Calculated properties

According to GW (G₀W₀@r²SCAN), Ca2Ge3O8 [C2/m] has a computed E$_{gap}$ of 5.9 eV.

At the r2SCAN level, ZrAgZnSn [Pmmm, #47] shows a free-carrier plasma energy without interband screening of 4.80 eV, a lowest of the three principal unscreened plasma energies of 4.12 eV, a first (lowest) plasmon energy of 13.57 eV, a solar absorptance of an opaque sample of 47 %, a luminous transmittance of a 10 nm thick film of 21 % and an energy width ΔE of the hyperbolic window of 0.00 eV.

According to r2SCAN, TiPdCu [I4mm, #107] has a ratio of absorption cross-section to particle volume for a small sphere suspended in water at wavelengths of 400 to 700 nm of 9.6 μm²/μm³ and a ratio of absorption cross-section to particle volume for a small sphere suspended in water at wavelengths of 700 to 1350 nm of 4.4 μm²/μm³.

At the r²SCAN+rVV10 level, InTeAt [P21/c] shows an electric field gradient V$_{zz}$ at At of 123 ×10²¹ V/m² and an astatine electric field gradient (EFG) asymmetry parameter of 0.06.

According to HSE06, PdRh$_{2}$Te$_{2}$ [Ibam, #72] has a computed E$_{gap}$ of 0.0 eV.

At the r²SCAN+U level, YMoO$_{4}$ [C2/c, #15] shows a largest sphere-integrated spin magnetisation of 0.49 Bohr magnetons.

According to r²SCAN+rVV10, Cs$_{2}$Ga$_{2}$As$_{2}$O [C2/m, #12] has a mean atomic volume of 26 Å³/atom.

At the r2SCAN level, AgF6LiZn2 [C2/c, no. 15] shows a distance to the convex hull of 94 meV per atom, a cohesion energy of 3.60 eV per atom and a ρ$_{calc}$ of 4.11 g cm⁻³.

At the r2SCAN level, La$_{2}$Pd$_{6}$Ge$_{3}$ [P$\bar{6}$2m, #189] shows a Ge quadrupolar coupling magnitude of 8.75 MHz and a frequency of the uppermost Ge NQR line of 1.45 MHz.

According to r²SCAN+rVV10, Rh2Se2BrCl [Cm] has an electron effective mass along a direction 9° from [001] of 0.33 m_0, an electron effective mass along the b axis of 0.68 m_0 and an electron effective mass m* along a direction tilted 9° from the reciprocal axis a* of 1.3 m_0.

According to r²SCAN+U+rVV10, CrVI$_{6}$ [C2/c, #15] has a net spin moment of 0.6 μ_B/atom.

According to r2SCAN, Hf$_{3}$NbC$_{2}$As$_{2}$ [P3m1, #156] has an avg. Im ε$_{inter}$ for λ from 800 to 2500 nm of 25.